First-principles data

Y<sub>2</sub>O<sub>2</sub>Se (#164), (0001) plane strained biaxially by +2.4% | PBEsol | energy relative to the unstrained structure 12.66 meV atom⁻¹ | mean in-plane stress σ<sub>∥</sub> (positive = tensile) 4.902 GPa